At the rev-vdW-DF2 level, the reaction 1/2 [ScCl3]2(g) + 5/4 SiH3Cl(g) → ScSi(s) + 1/4 SiHCl3(g) + 7/2 HCl(g) (remark: this method missed its lab check, putting depositions too far uphill) shows a ΔEel for the reaction of 3.72 eV, a reaction free energy at 200 °C with each gas at 1 bar of 2.62 eV, a reaction free energy at 300 °C with each gas at 1 bar of 2.40 eV and a reaction free energy at 400 °C with each gas at 1 bar of 2.18 eV.
At the GGA-PBEsol level, rutile TiO2 with 1 Ti replaced by Mg and 1 by W in a supercell of 16 formula units (lowest arrangement found, stress-free, space group Fmm2) (remark: not checked against measurements) shows a wavenumber of the lowest-lying optic mode at the Brillouin-zone centre (48-atom cell, no LO–TO splitting) of 34 cm-1 and a frequency of the hardest optical Γ mode in the 48-atom cell with no LO-TO correction of 857 cm-1.
At the HISS level, a nearest-neighbor Si_Hf–Vac_O pair in m-hafnium(IV) oxide (on the O site with 3 Hf neighbours at a mean 2.08 Å, net spin 1 μB at charge +1 and 0 μB at charge 0, in a metastable form at charge +1) (remark: one charge is never the lowest (negative U); such values missed their lab check) shows a PL FWHM (0 K, electron capture, initial charge +1) of 0.56 eV.
At the r²SCAN on HSE06 geometries level, the W_Ti defect in rutile titanium(IV) oxide (charge 0, spin 1, about Cs symmetry, nucleus: Ti with 6 O at 1.99 to 2.06 Å, with the most spin) shows a spin density integrated over the atom's Voronoi cell of 0.523 electrons.
According to r²SCAN+rVV10, a shorted capacitor of polar (Pca21) ZrO2 (001) between Ti-ended TiN(111) electrodes (8 cation planes thick, rock-salt TiN strained to fit the film, abrupt single-domain model, polarization counted from cubic fluorite, with 1 O removed for each outermost cation at its top interface, polarized toward the top interface) (remark: the same calculation in HSE06 missed its lab check; a band edge is near the Fermi level in r2SCAN+rVV10, so carriers may spill into the film; electrons in the film probably pin an interface's barrier; the film became distorted at an interface) has an electron barrier Φe at the interface with negative bound polarization charge of 0.86 eV, a Schottky barrier for electrons ΦBn (P toward the contact) of 0.14 eV, a hole Schottky barrier height with polarization pointing away from the interface of 3.56 eV and a depth of the valence-band maximum below the electrode Fermi level (P toward the interface) of 4.28 eV.
According to rev-vdW-DF2, K adsorbed on free-standing monolayer 1T-HfSe2 (remark: a shallow level, mostly set by the cell's size; depends on the cell's size; such values missed their lab check) has an E(0/+1) - E_VBM of 0.38 eV, a donor ionization energy (0/+1) of 0.18 eV and a (+1/0) charge transition level relative to the vacuum level of -5.31 eV.
At the HSE level, a nearest-neighbor Sc_Ga–F_i pair in gallium mononitride (charge 0, spin 1/2, about Cs symmetry) (remark: this charge is never the stable one) shows a summed spin population Σρ(F) of 0.07 electrons, a summed spin population Σρ(Ga) of -0.01 electrons, a summed spin population Σρ(N) of 0.94 electrons and a summed spin population Σρ(Sc) of 0.00 electrons.
According to rev-vdW-DF2, the reaction AlH(CH3)2* → AlH(CH3)* + CH3* on Al-terminated γ-TiAl(110) precovered with 10.2 CH3 per nm² (1.37 nm² cell) (remark: this method missed its lab check on clean surfaces' barriers; the layer has a lower arrangement that the search missed; the surface itself rearranges; the layer rearranges into a higher form than its reference, and a lower one may exist; may include a further rebuilding of the surface; it binds differently on the clean surface; the clean surface's value is doubtful) has a transition-state energy relative to that on the clean surface, both referenced to the gas phase of 3.71 eV.
At the r²SCAN+rVV10 level, the Sr_Hf defect in 1T-hafnium(IV) sulfide (space group P-3m1, no. 164) shows a Bader charge of the Sr atom in charge state +2 of 1.61 e, a Bader charge of the Sr atom in charge state 0 of 1.53 e and a Bader charge of the Sr atom in charge state -2 of 1.42 e.
According to PBE0-D4//rev-vdW-DF2, solid Ru(C11H17)(C7H5F6) (C11H17 has SMILES CCc1c(C)c(C)[c-](C)c1C, C7H5F6 has SMILES C=C(C=C([CH2-])C(F)(F)F)C(F)(F)F) (molecular crystal, space group P21, 2 formula units per primitive cell) (remark: the same calculation in rev-vdW-DF2 missed its lab check on differences between like compounds) has an enthalpy change on sublimation at 298 K of 82.9 kJ/mol.
According to r²SCAN, an O atom (bonded to 2 In and 2 Zn; 3.12 Å from the defect) at an O vacancy holding one H (charge -1; as H on metal; the missing O was bonded to 1 In and 2 Zn; nearest metals Zn at 1.7 Å, In at 1.9 Å, Zn at 2.0 Å, Zn at 3.1 Å and Zn at 3.4 Å) in non-crystalline In-Zn oxide of metal composition In:Zn = 1:1 (remark: not checked against measurements; a learned potential made the glass; it may ionize in a larger cell; metals trap two of the electrons, and in HSE06 such forms are almost never as stable as charge +1; without the cell's charged background, about 0.2 eV higher per unit of positive charge; with the core hole its sign may differ) has an O 1s binding energy shift in the initial-state approximation, relative to the O mean in the pristine film of 0.24 eV and a change in the atom's initial-state O 1s binding energy on introducing the defect of 0.02 eV.
According to optB88-vdW//rev-vdW-DF2, bromine transfer to the surface (MoBr4* → MoBr3* + Br*) on tetragonal MoSi2(112) with Si termination and an initial Br adatom density of 6.5 nm⁻² (1.24 nm² cell) (remark: the same calculation in rev-vdW-DF2 missed its lab check on clean surfaces' barriers; the layer has a lower arrangement that the search missed; the saddle has no imaginary mode on a rigid slab; the surface itself rearranges; the layer rearranges into a higher form than its reference, and a lower one may exist; getting through the layer probably has a higher barrier; it binds differently on the clean surface) has a transition-state energy relative to that on the clean surface, both referenced to the gas phase of 4.04 eV.
According to LC-ωPBE-D3(BJ)/SMD//B3LYP-D4, the aqueous oxidation of the Ge-Ge bond of Ge(GeH3)3-GeH3 (a cluster model of germanium) by H2O2 with NH3 (3 further explicit waters, etchant at 1 mol/L, its parts already together, one-step oxidation) (remark: this method missed its lab check; ωB97M-V's barriers for Ge and SiGe are far above those from measured etch rates) has a Gibbs free energy of activation ΔG‡ at 25 °C for the greatest climb from the reactants or any previously reached minimum of 164.3 kJ/mol and a log10 of the Eyring rate constant per bond (s⁻¹) at 25 °C and 1 M preassociated etchant of -16.0.
According to r²SCAN on r²SCAN+rVV10 geometries, a C atom (in a molecule with no bond to the surface; bonded to 2 H, O and C; one of 3 alike) of intact adsorbed (3-aminopropyl)triethoxysilane on α-cristobalite SiO2(101) surface with 2.4 OSi(CH3)3 and 2.4 OH groups per nm² (coverage 0.61 per nm²) (remark: one of several forms of this termination) has a ground-state Bader charge of C of 0.58 e, a final-state Bader charge of C, including the core-hole charge of -0.55 e, a Bader electron gain ΔN of the adsorbate in response to core ionization (overestimates the transferred charge) of 0.05 and a spread of the C 1s initial-state shifts across like atoms (highest minus lowest) of 0.19 eV.
At the rev-vdW-DF2 level, adsorbed CO on the mixed Al/Co-terminated (110) surface of CoAl with a CO precoverage of 6.6 per nm² (0.91 nm² cell) (remark: this method missed its lab check on clean surfaces) shows an adsorption energy E_ads (negative = bound) of -1.71 eV and a change in adsorption energy relative to the clean surface (positive = weaker binding) of 0.58 eV.
According to r²SCAN+rVV10, the reaction AlMe3 → AlMe2* + Me* (dissociative adsorption) on bare Ti(0001) facet (1.19 nm² cell) (remark: this method missed its lab check on barriers; r2SCAN+rVV10's magnetism here may be an artefact) has an energy barrier measured from the adsorbed state of 0.10 eV and a transition-state energy relative to the separated reactants of -2.28 eV.
According to r²SCAN, an H atom (neighbours Ga at 1.66 Å (which has 4 O), Zn at 1.77 Å (4 O); nearest O at 2.43 and 2.48 Å) at an O vacancy holding one H (charge -1; as H on metal; the missing O was bonded to 2 In and 1 Zn; nearest metals In at 1.8 Å, In at 1.9 Å, Zn at 2.2 Å, Ga at 2.8 Å and Ga at 3.0 Å) in amorphous InGaZnO4 (remark: such values missed their lab check, which had only other elements; a learned potential made the glass; the structure isn't a minimum in HSE06; it may ionize in a larger cell; metals trap two of the electrons, and in HSE06 such forms are almost never as stable as charge +1) has a ²H quadrupole coupling constant C_Q of 0.062 MHz and an electric-field-gradient (EFG) asymmetry η of 0.28.
At the LDA on PBEsol geometries level, randomly distributed Ru_Ti substitutional defects in titanium disilicide (space group Fddd, no. 70) (6.2 per 100 lattice sites, or 19% of the Ti sites) shows a N(EF) of 0.36 states/(eV atom).
At the r²SCAN+rVV10 level, a Br atom (bonded to Ti) of intact adsorbed TiBr4 on Ir(111), with a quarter layer of O in fcc hollows (2×2) (coverage 0.98 per nm²) (remark: at best metastable, as a reacted form is lower; a bond of the surface opens) shows a length of the Br–Ti bond of 2.35 angstrom and a vertical offset Δz from the highest non-H atom of the pre-adsorption surface of 3.9 angstrom.
At the r²SCAN level, a Ga atom (bonded to 4 O at 1.82 to 1.88 Å) (the 3rd highest in coupling of 4 such) in non-crystalline Ga-Zn oxide of metal composition Ga:Zn = 2:1 (defect-free, quenched sample 3) (remark: such values missed their lab check; a learned potential made the glass) shows a ⁷¹Ga quadrupolar coupling constant C_Q of -13.1 MHz and an electric-field-gradient (EFG) asymmetry η of 0.65.
At the rev-vdW-DF2 level, the reaction Ni(iPr-amd)2* → Ni(CH3CH(CH3)NC(CH3)NC(CH3)CH3)(iPr-amd)* + H* on Al/Ni-terminated NiAl(110) precovered with 0.6 iPr-amd per nm² (1.64 nm² cell, iPr-amd: N,N'-diisopropylacetamidinate) (remark: this method missed its lab check on clean surfaces' barriers; the layer rearranges into a higher form than its reference, and a lower one may exist) shows an Ea from the adsorbed reactant of 1.35 eV.
At the r²SCAN with HSE06 band edges level, the F_i defect in Aurivillius-phase strontium bismuth tantalum oxide (space group Cmc21, no. 36) (remark: a lower state may be missing; such peaks were too low in GaN) shows a luminescence band maximum for radiative capture of an electron by the defect with charge 0 of 0.92 eV.
According to binary-encounter-Bethe (BEB) theory on G0W0 levels//ωB97X-D3(BJ), gaseous GaOI (name: iodooxogallium) (remark: not checked against measurements) has an ionization rate constant Kiz for Maxwellian electrons at Te = 2 eV of 3.1e-16 m³/s, an ionization rate constant Kiz for Maxwellian electrons at Te = 3 eV of 2.5e-15 m³/s, an ionization rate constant Kiz for Maxwellian electrons at Te = 5 eV of 1.6e-14 m³/s and an ionization rate constant Kiz for Maxwellian electrons at Te = 10 eV of 7.4e-14 m³/s.
According to BEEF-vdW on rev-vdW-DF2 geometries, an ordered monolayer of the carboxylic acid C19H38O2 (R-COOH → RCOO* + ½ H2, R = octadecyl) on clean RuAl(110) surface (3.99 molecules per nm², 1 per cell) (remark: this kind of calculation missed its lab check; r2SCAN+rVV10's magnetism here may be an artefact; such changes were mostly too negative) has a work function shift ΔΦ on coating of -1.33 eV.
According to harmonic transition-state theory on RPBE//rev-vdW-DF2, the reaction Ni(Me-amd)* → Ni* + Me-amd* on Si-terminated NiSi2(111) precovered with 15.6 Ni per nm² (1.15 nm² cell, Me-amd: N,N'-dimethylacetamidinate) (remark: the saddle has no imaginary mode on a rigid slab) has a log10 of the rate constant of the forward reaction in s⁻¹ at 200 °C of 5.6, a log10 of the rate constant of the forward reaction in s⁻¹ at 300 °C of 6.8, a log10 of the rate constant of the forward reaction in s⁻¹ at 400 °C of 7.6 and a log10 of the reverse reaction rate per site in s⁻¹ at unit coverages and 300 °C of 8.5.
According to LC-ωPBE-D3(BJ)/SMD//B3LYP-D4, the aqueous cleavage of the Sn-O bond of Sn(OH)3-OIn(OH)2(H2O) (a cluster model of an oxide of In, Ga, Zn or Sn, such as IGZO or ITO) by F⁻ (3 further explicit waters, etchant at 1 mol/L, a path on which the metal first binds the new group) (remark: this method missed its lab check; includes the metal's uptake of water; the metal may hold too few waters; forms with a further bridge, which can be much lower, were left out) has a Gibbs free energy of the reactant complex relative to the separated reactants at 25 °C of -74.0 kJ/mol, a ΔG_TS1 relative to the sum of the isolated reactants (Sn–F bond making, T = 25 °C) of -31.6 kJ/mol, a relative free energy of the pre-cleavage intermediate carrying a new non-aqua ligand on the metal (25 °C, sum of isolated reactants set to zero) of -93.6 kJ/mol and a ΔGPC relative to isolated reactants (T = 25 °C) of -67.2 kJ/mol.
According to LC-ωPBE-D3(BJ)/SMD//B3LYP-D4, the aqueous PO(OH)2-OSi(OH)3 + H2O reaction (P–O cleavage, cluster model of phosphosilicate glass) (3 further explicit waters, in pure water, associative path) (remark: this method missed its lab check) has a ΔGPC relative to isolated reactants (T = 25 °C) of -12.6 kJ/mol.
According to r²SCAN with a full core hole, an O atom (neighbours Zn at 1.90 Å (which has 4 O), Zn at 1.92 Å (4 O), Zn at 2.00 Å (3 O), Zn at 2.00 Å (4 O); 2.61 Å from the defect) at an O vacancy (charge 0; the missing O was bonded to 4 Zn; nearest metals Zn at 1.6 Å, Zn at 1.7 Å, Zn at 1.8 Å, Zn at 2.5 Å and In at 3.0 Å) in non-crystalline In-Zn oxide of metal composition In:Zn = 1:5 (remark: such values missed their lab check; a learned potential made the glass; it may ionize in a larger cell) has an oxygen K-edge absorption threshold shift ΔE relative to the same atom in the absence of the defect of 0.01 eV and a shift in the center of gravity of the O K-edge absorption relative to the same atom without the defect of -0.17 eV.
According to ωB97M-V/SMD//B3LYP-D4, the aqueous cleavage of the Ti-N bond of Ti(OH)3-NHTi(OH)3 (a cluster model of the oxidised surface of a nitride of Ti) by H2O2 (keeping its O-O bond) (3 further explicit waters, etchant at 1 mol/L, a path on which the metal first binds the new group) (remark: this method missed its lab check; includes the metal's uptake of water; the metal may hold too few waters; forms with a further bridge, which can be much lower, were left out) has a Gibbs free energy of the reactant complex relative to the separated reactants at 25 °C of -19.5 kJ/mol, a ΔG_TS1 relative to the sum of the isolated reactants (Ti–O bond making, T = 25 °C) of -18.9 kJ/mol, a G(first intermediate) − G(separated reactants) at 25 °C (intermediate with the bond intact and a new non-water group on the metal) of -26.5 kJ/mol, a Gibbs free energy of the second transition state (H transfer) relative to the separated reactants at 25 °C of -17.4 kJ/mol, a Gibbs free energy of the second intermediate (bond intact, new non-water ligand on the metal) relative to the separated reactants at 25 °C of -43.5 kJ/mol and a ΔG(separated reactants → H-transfer TS3) at 25 °C of -40.9 kJ/mol.
At the r²SCAN level, the Ni_i defect in zircon (ZrSiO4) (remark: a lower state may be missing) shows a number of unpaired spins in charge state +3 of 1, a number of unpaired spins in charge state +2 of 2, a number of unpaired spins in charge state +1 of 1, a number of unpaired spins in charge state 0 of 0.0, a number of unpaired spins in charge state -2 of 0.0 and an on-site magnetic moment of Ni in the +3 charge state, integrated over the PAW sphere of 0.84 μ_B.
At the r²SCAN+rVV10 on r²SCAN geometries level, the recoil ejection of SiBr from the surface of H-passivated Si(111) (one H per top-layer Si) after substitution of Br for H at 0.9 nm⁻² (kick along the outward normal to the group SiBr as a whole, which has 3 Si-Si bonds to the surface and whose Si lies 2.26 Å below the highest atom, 1.15 nm² cell at 0 K) (remark: the same calculation in r2SCAN missed its lab check on differences between elements' cohesive energies) shows a frozen-geometry removal energy E_rem of neutral SiBr of 6.57 eV.
According to r²SCAN+rVV10, the reaction Zr* + 4 F* + 3 H2O(g) → Zr vacancy + ZrF(OH)3(g) + 3 HF(g) at a top Zr atom (originally bonded to 6 F; already out on the surface, 6.4 Å from its lattice site) on fluorinated m-ZrO2(-111) with 18.0 F/nm² (in a rebuilt form of the surface, 1.33 nm² cell) (remark: this method missed its lab check on which materials etch; the surface has many rebuilt forms, and lower ones may exist; the surface is metastable, as it has a lower form) has an overall reaction energy per removed atom of 4.24 eV.